With HSE06, we obtain for ordered Sc0.6Ga0.4N [C2/m] a theoretical bandgap energy of 2.19 eV.